Crystal & Case & Functional & Remark & Result \\
\hline
selenium occupying Ge or Si lattice sites at the interface of germanium on (001)-oriented silicon & 1.69·10¹⁴ at./cm² & DFT (r2SCAN) & - & segregation energy from bulk Si 0.02 eV; segregation energy from bulk Ge -0.14 eV; solute energy difference (germanium interior minus silicon interior) 0.16 eV \\
Pt_Ti at the TiGe2(010)/Ge(001) interface & 1.24·10¹⁴ at./cm² & DFT (r2SCAN) & another sort of site lies lower; the contact is strongly strained; an idealized interface; this method failed its lab check & interface segregation energy with respect to a bulk-like site in TiGe2 -1.81 eV \\
SiO2/Si(110) graded interface with Ge substituted for Si & 0.8·10¹⁴ at./cm² & DFT (r2SCAN) & an idealized interface; this method failed its lab check & segregation energy from bulk Si -0.11 eV; dopant-induced potential step at the SiO2/Si interface (positive when SiO2 bands rise relative to Si) -0.01 eV \\
Li as an interstitial at the interface of SiO2 on Si(001), abrupt model & 1.69×10¹⁴ per cm² & hybrid DFT (HSE06) & a lone dopant may differ; an idealized interface; this method failed its lab check & segregation energy from bulk Si -0.88 eV \\